First-principles data

At the PET-OMAD-S (machine-learned potential) level, AgGaSeTe (P4/mmm) shows a shear modulus (Hill average) of 23.48 GPa, a Young's modulus (Hill average) of 63.43 GPa, an elastic constant C11 of 100.5 GPa, an elastic constant C12 of 84.21 GPa, an elastic constant C13 of 34.48 GPa and an elastic constant C33 of 131.1 GPa.

According to r2SCAN+rVV10, Ge2C3 (R3m) has a density of states within about 0.2 eV of the Fermi level of 0.121 states/eV per atom.

At the PBEsol level, HfTaPtZn (P4mm) shows a density of states within about 0.2 eV of the Fermi level of 0.890 states/eV per atom and a mean Fermi velocity of 3.750 10⁵ m/s.

According to PBE, Mo9PtNiCu (P4mm) has a density of states within about 0.4 eV of the Fermi level of 0.756 states/eV per atom.

According to MACE-MPA-0 (machine-learned potential), MgAl3 (Cmmm) (-3% equibiaxial strain in (001)) (remark: without LO-TO splitting) has a top optical phonon of 330 cm⁻¹.

At the PBEsol level, ordered Sn0.25Ge0.125Si0.625 (Cm) shows a lattice constant a of 8.069 Å, a lattice constant b of 8.127 Å, a lattice constant c of 5.736 Å, a density of 3.977 g/cm³, a mean distance to the nearest neighbour of 2.440 Å and a β of the conventional cell of 90.23 °.

According to PBEsol, CoNi3Ge2Si2 (Pm) (+1.2% equibiaxial strain in (001)) has a calculated band gap of 0.00 eV.

According to PBEsol, nickel oxide (R-3m) (under biaxial strain of +3% in the (0001) plane, other dimensions fixed) has a net moment of 0.00 μB per atom.

According to PBEsol, SnGe7Si4 (P3m1) (+3% equibiaxial strain in (0001)) has a strain normal to the (0001) plane of -0.974 %.

According to PBE, a sheet of Ge2SSe3 (remark: doubtful) has a work function of 5.47 eV.

At the PBEsol level, a two-dimensional structure of BiInTe3 (remark: doubtful) shows an ionization potential of 4.56 eV.

According to PBE, Cs6OCl4 (R-3c) (-1% equibiaxial strain in (0001)) has an energy relative to the unstrained cell of 0.573 meV/atom and a mean in-plane stress, positive in tension of -0.216 GPa.

According to PBE, VHfTaC3 (P3m1) has an energy of formation of -0.67 eV per atom.

According to PBE, Li2MnV3O8 (R3m) ([0001] axis strained uniaxially by -1.5%) has a lattice constant a of 5.815 Å, a lattice constant c of 14.59 Å, a density of 4.077 g/cm³, a mean distance to the nearest neighbour of 1.942 Å, a shortest distance from V to its first shell of neighbours of 1.894 Å and a longest distance from V to its first shell of neighbours of 2.067 Å.

According to PBE, Hf2Ni2Sn (P4/mbm) ([001] axis strained uniaxially by -1%) has a volume of 16.9 Å³ per atom.

According to rSCAN, wurtzite silicon carbide (+1.5% equibiaxial strain in (0001)) has a calculated band gap of 2.80 eV. In experiments on unstrained SiC (2H, P63mc), the band gap is 3.2 eV.

According to r2SCAN, Na4MoWO8 (F-43m) ([110] axis strained uniaxially by +1.2%) (remark: doubtful) has a hole mass (harmonic mean over directions) of 5.798 m_e.

At the r2SCAN+rVV10 level, D022 vanadium trialuminide (+3.6% equibiaxial strain in (001)) shows a density of states within about 0.2 eV of the Fermi level of 0.233 states/eV per atom, a mean Fermi velocity of 1.933 10⁵ m/s, an energy relative to the unstrained cell of 34.53 meV/atom and a mean in-plane stress, positive in tension of 9.965 GPa.

According to SevenNet-0 (machine-learned potential), Pb3CdSn2S6 (Cmmm) has a volume of 25.4 Å³ per atom.

At the MACE-MPA-0 (machine-learned potential) level, CsGaOTe (Pmm2) shows a lowest optical phonon at the zone centre (negative if imaginary) of 22.11 cm⁻¹.

According to WC, a two-dimensional structure of SnGeS2Se2 (uniaxial strain εxx = +2%, x ∥ shortest lattice vector) has an energy relative to the unstrained cell of 2.828 meV/atom and a uniaxial stress, positive in tension of 1.245 N/m.

According to LDA, Nb2WMoS8 (P3m1) has a calculated band gap of 0.00 eV.

According to PET-OMAD-S (machine-learned potential), Ca4P2O (I4/mmm) has a volume of 21.1 Å³ per atom.

According to BLYP, InSc3Al2N6 (P3m1) has a mean electron mass of 0.37 electron masses.

At the PBEsol level, BaSrRu2O6 (Amm2) (+1% equibiaxial strain in (010)) shows a volume of 12.6 Å³ per atom.

According to GW (G0W0@PBE), InAlN2 (P3m1) (+0.5% uniaxial strain along [0001]) has a calculated smallest direct gap of 1.841 eV. In experiments on Al0.5In0.5N (alloy, wurtzite, P63mc), the optical gap is 2.56 eV (film, sputtered on sapphire, degenerate n-type 10^20-10^21 cm-3, Burstein-Moss shifted).

According to PBEsol, a sheet of GeTe (+1% biaxial strain in its plane) (remark: without LO-TO splitting) has a top optical phonon of 198 cm⁻¹.

At the PBEsol level, ordered MgS0.5Se0.5 (R-3m) (+2.4% equibiaxial strain in (11-20)) (remark: without LO-TO splitting) shows a top optical phonon of 334 cm⁻¹.

According to PBE, ε-triiron nitride has a mean distance to the nearest neighbour of 1.913 Å, a lattice constant a of 4.674 Å, a lattice constant c of 4.325 Å and a mean distance from the Fe site to its 2 nearest neighbours of 1.913 Å. When it is measured, a = 4.693, c = 4.371 Å (ε).

At the PBEsol level, HfCrN2 (P-6) (remark: doubtful: it includes the strain energy of another functional's geometry) shows an energy of formation of -1.14 eV per atom.

According to r2SCAN, HfO2 (C2/m) (+1.6% biaxial strain in the (100) plane) has a mean in-plane stress, positive in tension of 4.533 GPa.

According to Stillinger-Weber (force field), Cd5ZnS6 (P3m1) (+0.5% equibiaxial strain in (0001)) has an energy relative to the unstrained cell of 0.556 meV/atom and a mean in-plane stress, positive in tension of 0.727 GPa.